{"formula": "a free-standing (001) film of 2 cation layers cut from polar orthorhombic (Pca21) Hf0.5Zr0.5O2", "case": "polar axis c, Hf and Zr in alternate planes, with 1 × (F⁻ added on the positive face and O replaced by F on the negative face) per 26 Å² cell", "xc": "PBEsol on r2SCAN+rVV10 geometries", "remark": "not checked against measurements", "energy of the crystal that it was cut from relative to the bulk monoclinic (P21/c) phase [meV per cation]": 55.8}
{"formula": "freestanding ZrO₂ membrane with (101) faces and 8 cation layers, derived from the polar oIII polymorph (Pca2_1)", "case": "polar axis c, with 3 HF taken up on each face per 37 Å² cell", "xc": "r2SCAN on r2SCAN+rVV10 geometries", "remark": "not checked against measurements", "energy of the crystal that it was cut from relative to the bulk monoclinic (P21/c) phase [meV per cation]": 50.0}